First-principles data

Ge wet-etch step modeled by Ge-Ge cleavage of the Ge(GeH3)2(OH)-GeH3 cluster with HF in water, 3 further explicit waters, etchant at 1 mol/L, an alternative to the lowest path found, direct path with no adduct by ωB97M-V/SMD//B3LYP-D4 (remark: this method missed its lab check; rough, as a constrained structure stands in for a saddle; ωB97M-V's barriers for Ge and SiGe are far above those from measured etch rates) => maximum Gibbs energy rise from the reactants or any minimum to a later transition state at 25 °C 136.1 kJ mol⁻¹
aqueous cleavage of the In-O bond of In(OH)2(H2O)-OZn(OH)(H2O)2 (a cluster model of an oxide of In, Ga, Zn or Sn, such as IGZO or ITO) by HF, 3 further explicit waters, etchant at 1 mol/L, a path on which the metal first binds the new group by ωB97M-V/SMD//B3LYP-D4 (remark: this method missed its lab check; the metal has fewer neighbors than in many solids, so may react far more easily than its film; the metal may hold too few waters; ωB97M-V's barriers on metals are below measured ones; forms with a further bridge, which can be much lower, were left out) => maximum Gibbs energy rise from the reactants or any minimum to a later transition state at 25 °C 42.2 kJ mol⁻¹, log₁₀(k_TST/s⁻¹) per bond (25 °C, [etchant] = 1 M) 5.4
wet-etch step in which HCl in water breaks the Ge-O bond of the GeO2 cluster model Ge(OH)3-OGe(OH)3, 3 further explicit waters, etchant at 1 mol/L, its parts already together, associative path by PBE0-D3(BJ)/SMD//B3LYP-D4 (remark: this method missed its lab check) => maximum Gibbs energy rise from the reactants or any minimum to a later transition state at 25 °C 26.8 kJ mol⁻¹, log10 of the per-bond transition state theory rate in s⁻¹ at 25 °C with 1 M preformed etchant complex 8.1
the aqueous cleavage of the Ti-O bond of TiF3-OTi(OH)3 (a cluster model of TiO2) by acid hydrolysis with H3O⁺, 3 further explicit waters, etchant at 1 mol/L, hydrolysis by ωB97M-V/SMD//B3LYP-D4 (remark: this method missed its lab check; probably too high, as the hydronium must stay beside the bond; the metal has fewer neighbors than in many solids, so may react far more easily than its film; the metal may hold too few waters; ωB97M-V's barriers on metals are below measured ones; forms with a further bridge, which can be much lower, were left out) => maximum Gibbs energy rise from the reactants or any minimum to a later transition state at 25 °C 57.4 kJ mol⁻¹, log₁₀(k_TST/s⁻¹) per bond (25 °C, [etchant] = 1 M) 2.7
solution-phase oxidation by HO2⁻ of the Si–Ge linkage in SiH(GeH3)(SiH3)–GeH3 (a cluster mimicking SiGe, with water as solvent), 3 further explicit waters, etchant at 1 mol/L, multistep oxidation by LC-ωPBE-D3(BJ)/SMD//B3LYP-D4 (remark: this method missed its lab check; ωB97M-V's barriers for Ge and SiGe are far above those from measured etch rates) => maximum Gibbs energy rise from the reactants or any minimum to a later transition state at 25 °C 77.6 kJ mol⁻¹, log₁₀(k_TST/s⁻¹) per bond (25 °C, [etchant] = 1 M) -0.8
aqueous-phase scission of the Si-C linkage by OH⁻ in the SiF3-CH3 cluster representing an organosilicate low-κ dielectric, 4 further explicit waters, etchant at 1 mol/L, an alternative to the lowest path found, associative path by r2SCAN-D4/SMD//B3LYP-D4 (remark: this method missed its lab check) => maximum Gibbs energy rise from the reactants or any minimum to a later transition state at 25 °C 124.5 kJ mol⁻¹
aqueous cleavage of the Si-N bond of Si(OSi(OH)3)(OH)2-NHSiH3 (a cluster model of nitride with silica on it) by OH⁻, 3 further explicit waters, etchant at 1 mol/L, associative path by ωB97M-V/C-PCM//B3LYP-D4 (remark: this method missed its lab check; ωB97M-V's Si-N barriers are far below those from measured etch rates) => maximum Gibbs energy rise from the reactants or any minimum to a later transition state at 25 °C 55.1 kJ mol⁻¹, log₁₀(k_TST/s⁻¹) per bond (25 °C, [etchant] = 1 M) 3.1
the aqueous cleavage of the Si-C bond of SiF3-CH3 (a cluster model of a low-k organosilicate) by F⁻ with NH4⁺, 3 further explicit waters, etchant at 1 mol/L, its parts already together, an alternative to the lowest path found, associative path by PBE0-D3(BJ)/SMD//B3LYP-D4 (remark: this method missed its lab check) => maximum Gibbs energy rise from the reactants or any minimum to a later transition state at 25 °C 128.4 kJ mol⁻¹
In–O bond cleavage in In(OH)2(H2O)-OIn(OH)2(H2O) (a cluster model of In2O3) by Cl⁻ in aqueous solution, 3 further explicit waters, etchant at 1 mol/L, a path on which the metal first binds the new group by ωB97M-V/C-PCM//B3LYP-D4 (remark: this method missed its lab check; the metal has fewer neighbors than in many solids, so may react far more easily than its film; the metal may hold too few waters; ωB97M-V's barriers on metals are below measured ones; forms with a further bridge, which can be much lower, were left out) => maximum Gibbs energy rise from the reactants or any minimum to a later transition state at 25 °C 55.6 kJ mol⁻¹, log₁₀(k_TST/s⁻¹) per bond (25 °C, [etchant] = 1 M) 3.1
SiH2(GeH3)-GeH3 + 2 HF reaction (aqueous, Si-Ge cleavage, SiGe cluster model), 3 further explicit waters, etchant at 1 mol/L, its parts already together, direct path with no adduct by ωB97M-V/SMD//B3LYP-D4 (remark: this method missed its lab check; ωB97M-V's barriers for Ge and SiGe are far above those from measured etch rates) => maximum Gibbs energy rise from the reactants or any minimum to a later transition state at 25 °C 106.5 kJ mol⁻¹, log10 of the per-bond transition state theory rate in s⁻¹ at 25 °C with 1 M preformed etchant complex -5.9
the aqueous cleavage of the Si-O bond of Si(OPO(OH)2)(OSiH3)2-OSiH3 (a cluster model of SiO2) by acid hydrolysis with H3O⁺, 3 further explicit waters, etchant at 1 mol/L, associative path by ωB97M-V/SMD//B3LYP-D4 (remark: this method missed its lab check; probably too high, as the hydronium must stay beside the bond) => maximum Gibbs energy rise from the reactants or any minimum to a later transition state at 25 °C 67.7 kJ mol⁻¹, log₁₀(k_TST/s⁻¹) per bond (25 °C, [etchant] = 1 M) 0.9, log k2 (Eyring, per bond, k2 in M⁻¹ s⁻¹, 25 °C, infinite dilution) 0.9
wet-etch step in which H3PO4 in water breaks the Ge-Si bond of the SiGe cluster model GeH2(SiH3)-SiH3, 3 further explicit waters, etchant at 1 mol/L, direct path with no adduct by r2SCAN-D4/SMD//B3LYP-D4 (remark: this method missed its lab check; ωB97M-V's barriers for Ge and SiGe are far above those from measured etch rates) => maximum Gibbs energy rise from the reactants or any minimum to a later transition state at 25 °C 175.5 kJ mol⁻¹, log₁₀(k_TST/s⁻¹) per bond (25 °C, [etchant] = 1 M) -18.0
the aqueous cleavage of the Ge-O bond of Ge(OH)F2-OGe(OH)3 (a cluster model of GeO2) by HF, 3 further explicit waters, etchant at 1 mol/L, associative path by PBE0-D3(BJ)/SMD//B3LYP-D4 (remark: this method missed its lab check) => maximum Gibbs energy rise from the reactants or any on- or off-path minimum to a later transition state at 25 °C 36.4 kJ mol⁻¹, log₁₀(k_TST/s⁻¹) per bond (25 °C, [etchant] = 1 M) 6.4
the aqueous cleavage of the Si-O bond of Si(OH)2F-OSi(OH)3 (a cluster model of SiO2) by HF2⁻ with NH4⁺, 3 further explicit waters, etchant at 1 mol/L, its parts already together, associative path by PBE0-D3(BJ)/SMD//B3LYP-D4 (remark: this method missed its lab check) => maximum Gibbs energy rise from the reactants or any minimum to a later transition state at 25 °C 44.9 kJ mol⁻¹, log10 of the per-bond transition state theory rate in s⁻¹ at 25 °C with 1 M preformed etchant complex 4.9
the aqueous cleavage of the Ge-Sn bond of GeH3-SnH3 (a cluster model of GeSn) by F⁻, 3 further explicit waters, etchant at 1 mol/L, direct path with no adduct by r2SCAN-D4/SMD//B3LYP-D4 (remark: this method missed its lab check) => maximum Gibbs energy rise from the reactants or any minimum to a later transition state at 25 °C 131.4 kJ mol⁻¹, log₁₀(k_TST/s⁻¹) per bond (25 °C, [etchant] = 1 M) -10.2
aqueous cleavage of the Si-O bond of Si(CH3)3-OSi(OH)3 (a cluster model of a silylated oxide or low-k film) by water (helped by NH4⁺), 3 further explicit waters, etchant at 1 mol/L, direct path with no adduct by LC-ωPBE-D3(BJ)/SMD//B3LYP-D4 (remark: this method missed its lab check) => maximum Gibbs energy rise from the reactants or any minimum to a later transition state at 25 °C 130.7 kJ mol⁻¹, log₁₀(k_TST/s⁻¹) per bond (25 °C, [etchant] = 1 M) -10.1
Zn-O bond-breaking step in the etching of In, Ga, Zn or Sn oxide (e.g. IGZO or ITO, modeled by the Zn(OH)(H2O)2-OZn(OH)(H2O)2 cluster) by aqueous H2PO4⁻, 3 further explicit waters, etchant at 1 mol/L, a path on which the metal first binds the new group by LC-ωPBE-D3(BJ)/SMD//B3LYP-D4 (remark: this method missed its lab check; the metal has fewer neighbors than in many solids, so may react far more easily than its film; the metal may hold too few waters; ωB97M-V's barriers on metals are below measured ones; forms with a further bridge, which can be much lower, were left out) => maximum Gibbs energy rise from the reactants or any minimum to a later transition state at 25 °C 26.0 kJ mol⁻¹, log₁₀(k_TST/s⁻¹) per bond (25 °C, [etchant] = 1 M) 8.2
the aqueous cleavage of the Ge-Ge bond of GeH2(GeH3)-GeH3 (a cluster model of germanium) by HF with H3O⁺, 3 further explicit waters, etchant at 1 mol/L, its parts already together, direct path with no adduct by ωB97M-V/SMD//B3LYP-D4 (remark: this method missed its lab check; ωB97M-V's barriers for Ge and SiGe are far above those from measured etch rates) => maximum Gibbs energy rise from the reactants or any minimum to a later transition state at 25 °C 175.6 kJ mol⁻¹, log10 of the per-bond transition state theory rate in s⁻¹ at 25 °C with 1 M preformed etchant complex -18.0
water-induced Si–Ge bond scission in aqueous SiH(OH)2-GeH3 (a molecular model of SiGe), 3 further explicit waters, in pure water, an alternative to the lowest path found, direct path with no adduct by PBE0-D3(BJ)/SMD//B3LYP-D4 (remark: this method missed its lab check; ωB97M-V's barriers for Ge and SiGe are far above those from measured etch rates) => maximum Gibbs energy rise from the reactants or any minimum to a later transition state at 25 °C 75.0 kJ mol⁻¹
the aqueous oxidation of the Si-Ge bond of SiH(SiH3)2-GeH3 (a cluster model of SiGe) by HO2⁻, 3 further explicit waters, etchant at 1 mol/L, multistep oxidation by PBE0-D3(BJ)/SMD//B3LYP-D4 (remark: this method missed its lab check; ωB97M-V's barriers for Ge and SiGe are far above those from measured etch rates) => maximum Gibbs energy rise from the reactants or any minimum to a later transition state at 25 °C 46.0 kJ mol⁻¹, log₁₀(k_TST/s⁻¹) per bond (25 °C, [etchant] = 1 M) 4.7
aqueous cleavage of the Si-O bond of Si(OH)2-O in the ring Si(OH)2O(SiH2O)3 (a cluster model of SiO2) by HF2⁻, 3 further explicit waters, etchant at 1 mol/L, associative path by PBE0-D3(BJ)/SMD//B3LYP-D4 (remark: this method missed its lab check) => maximum Gibbs energy rise from the reactants or any minimum to a later transition state at 25 °C 50.2 kJ mol⁻¹, log₁₀(k_TST/s⁻¹) per bond (25 °C, [etchant] = 1 M) 4.0
the aqueous cleavage of the Si-Si bond of SiH3-SiH3 (a cluster model of silicon) by OH⁻ with N(CH3)4⁺, 3 further explicit waters, etchant at 1 mol/L, its parts already together, associative path by LC-ωPBE-D3(BJ)/SMD//B3LYP-D4 (remark: this method missed its lab check) => maximum Gibbs energy rise from the reactants or any minimum to a later transition state at 25 °C 46.0 kJ mol⁻¹, log10 of the per-bond transition state theory rate in s⁻¹ at 25 °C with 1 M preformed etchant complex 4.7
cleavage of the Si–Si bond in the Si cluster model SiH(SiH3)F-SiH3 by aqueous OH⁻, 3 further explicit waters, etchant at 1 mol/L, associative path by LC-ωPBE-D3(BJ)/SMD//B3LYP-D4 (remark: this method missed its lab check; rough, as its top isn't a saddle) => maximum Gibbs energy rise from the reactants or any minimum to a later transition state at 25 °C 38.3 kJ mol⁻¹, log₁₀(k_TST/s⁻¹) per bond (25 °C, [etchant] = 1 M) 6.1
water-induced Ge–Si bond scission in aqueous Ge(SiH3)2F-SiH3 (a molecular model of SiGe), 3 further explicit waters, in pure water, an alternative to the lowest path found, direct path with no adduct by ωB97M-V/SMD//B3LYP-D4 (remark: this method missed its lab check; ωB97M-V's barriers for Ge and SiGe are far above those from measured etch rates) => maximum Gibbs energy rise from the reactants or any minimum to a later transition state at 25 °C 171.0 kJ mol⁻¹
the aqueous cleavage of the Si-H bond of Si(GeH3)2F-H (a cluster model of SiGe) by OH⁻, 3 further explicit waters, etchant at 1 mol/L, associative path by r2SCAN-D4/SMD//B3LYP-D4 (remark: this method missed its lab check) => maximum Gibbs energy rise from the reactants or any minimum to a later transition state at 25 °C 42.2 kJ mol⁻¹, log₁₀(k_TST/s⁻¹) per bond (25 °C, [etchant] = 1 M) 5.4
aqueous cleavage of the Si-O bond of Si(OH)2-O in the ring Si(OH)2O(Si(OH)2O)3 (a cluster model of SiO2) by water (helped by H3PO4), 3 further explicit waters, etchant at 1 mol/L, associative path by ωB97M-V/C-PCM//B3LYP-D4 (remark: this method missed its lab check) => maximum Gibbs energy rise from the reactants or any minimum to a later transition state at 25 °C 80.8 kJ mol⁻¹, log₁₀(k_TST/s⁻¹) per bond (25 °C, [etchant] = 1 M) -1.4
reaction in which OH⁻ cleaves the B–F bond of [BF3-F]⁻ dissolved in water, 3 further explicit waters, etchant at 1 mol/L, direct path with no adduct by DLPNO-CCSD(T)/CBS//B3LYP-D4 plus ωB97M-V/SMD solvation (remark: this method missed its lab check; continuum solvation is poor at so high a charge) => maximum Gibbs energy rise from the reactants or any minimum to a later transition state at 25 °C 198.1 kJ mol⁻¹, log₁₀(k_TST/s⁻¹) per bond (25 °C, [etchant] = 1 M) -21.9
aqueous-phase scission of the Si-C linkage by HF2⁻ in the SiF3-CH3 cluster representing an organosilicate low-κ dielectric, 4 further explicit waters, etchant at 1 mol/L, associative path by ωB97M-V/C-PCM//B3LYP-D4 (remark: this method missed its lab check) => maximum Gibbs energy rise from the reactants or any minimum to a later transition state at 25 °C 113.1 kJ mol⁻¹, log₁₀(k_TST/s⁻¹) per bond (25 °C, [etchant] = 1 M) -7.0
aqueous cleavage of the Si-N bond of Si(OPO(OH)2)(OH)2-NHSiH3 (a cluster model of nitride in phosphoric acid) by water (helped by H3PO4), 3 further explicit waters, etchant at 1 mol/L, associative path by ωB97M-V/SMD//B3LYP-D4 (remark: this method missed its lab check; ωB97M-V's Si-N barriers are far below those from measured etch rates) => maximum Gibbs energy rise from the reactants or any minimum to a later transition state at 25 °C 16.8 kJ mol⁻¹, log₁₀(k_TST/s⁻¹) per bond (25 °C, [etchant] = 1 M) 9.8, log k2 (Eyring, per bond, k2 in M⁻¹ s⁻¹, 25 °C, infinite dilution) 9.8
H3PO4-promoted aqueous-phase hydrolysis of the Si-O linkage in the Si(OSiH3)(OH)2-OSiH3 cluster representing SiO2, 3 further explicit waters, etchant at 1 mol/L, associative path by LC-ωPBE-D3(BJ)/SMD//B3LYP-D4 (remark: this method missed its lab check) => maximum Gibbs energy rise from the reactants or any minimum to a later transition state at 25 °C 83.3 kJ mol⁻¹, log₁₀(k_TST/s⁻¹) per bond (25 °C, [etchant] = 1 M) -1.8
HF-mediated Si–O bond scission in aqueous Si(OH)3-OGa(OH)2(H2O) (a molecular model of gallium silicate), 3 further explicit waters, etchant at 1 mol/L, associative path by ωB97M-V/SMD//B3LYP-D4 (remark: this method missed its lab check; the metal has fewer neighbors than in many solids, so may react far more easily than its film; the metal may hold too few waters; forms with a further bridge, which can be much lower, were left out) => maximum Gibbs energy rise from the reactants or any minimum to a later transition state at 25 °C 49.6 kJ mol⁻¹, log₁₀(k_TST/s⁻¹) per bond (25 °C, [etchant] = 1 M) 4.1
aqueous reaction Si(OH)2NH(SiH2NH) (ring cluster model of silicon nitride) + HF2⁻ with Si–N cleavage at Si(OH)2-NH, 3 further explicit waters, etchant at 1 mol/L, associative path by PBE0-D3(BJ)/SMD//B3LYP-D4 (remark: this method missed its lab check; ωB97M-V's Si-N barriers are far below those from measured etch rates) => maximum Gibbs energy rise from the reactants or any minimum to a later transition state at 25 °C 43.9 kJ mol⁻¹, log₁₀(k_TST/s⁻¹) per bond (25 °C, [etchant] = 1 M) 5.1